Computed values

[r2SCAN+rVV10//rev-vdW-DF2] surface reaction SiClI2* → SiI2* + Cl* on the Si-terminated PtSi(011) surface (axes b < a < c) (remark: not checked against measurements; a bond is so stretched that an adsorbate may be little more than its pieces): reaction energy at infinite separation of the adsorbed species = -0.18 eV
[rev-vdW-DF2//r2SCAN+rVV10] a-HfO2 slab with 6.7 surface OH per nm², reaction O-H* + SiH3Me → O-SiH2Me* + H2 (SiH3Me = methylsilane), 1.19 nm² of surface per supercell (remark: not checked against measurements; one patch of a glass that a learned potential made; other bonds change too): final-state energy with products adsorbed, relative to reactants at infinite separation = -0.75 eV, reaction energy from the separated reactants to the separated products = -0.68 eV, desorption energy of the gaseous by-product = 0.07 eV
[RPBE//rev-vdW-DF2] reaction SiC* → C* + Si* on Ru/Si-terminated CsCl-type RuSi(110) (remark: not checked against measurements): reaction energy at infinite separation of the adsorbed species = 0.44 eV
[optB88-vdW//rev-vdW-DF2] *CH3NH2 → *CH3 + *NH2 on β-Mo2N(001) (Mo/N-terminated) (remark: not checked against measurements): reaction energy at infinite separation of the adsorbed species = -0.42 eV
[rev-vdW-DF2] the reaction SiBrN(CH3)2* → SiN(CH3)2* + Br* on Si-terminated Mo3Si(110) (remark: not checked against measurements): reaction energy at infinite separation of the adsorbed species = 0.14 eV
[optB88-vdW//rev-vdW-DF2] the reaction Co(tmeda)* → Co(CH3N(CH2)CH2CH2N(CH3)CH3)* + H* on Al/Co-terminated CoAl(110), tmeda: tetramethylethylenediamine (remark: this method puts whole depositions too far uphill): reaction energy at infinite separation of the adsorbed species = 0.17 eV
[HSE06-D3(BJ)//r2SCAN+rVV10] a-SiO2 slab with 4.1 surface OH per nm², reaction O-[C5H13O2Si]* + HfCp(NMe2)3 → O-Hf(C5H5)(NMe2)2* + [C5H13O2Si]NMe2 (HfCp(NMe2)3 = (cyclopentadienyl)tris(dimethylamido)hafnium) at a full inhibitor layer of trimethoxy(propyl)silane (bound by Si(nPr)(OMe)3 + H* → SiC5H13O2* + CH4O; 2.8 per nm²), less one molecule per cell,, 1.45 nm² of surface per supercell (remark: not checked against measurements; one patch of a glass that a learned potential made; the separated products may be too high; the slab has a lower form): reaction energy from the separated reactants to the separated products = 0.01 eV
[rev-vdW-DF2] the reaction acac* + CH3OH* → Hacac* + CH3O* on Co(0001), Hacac: acetylacetone (enol), acac: acetylacetonate (remark: not checked against measurements): reaction energy at infinite separation of the adsorbed species = -0.11 eV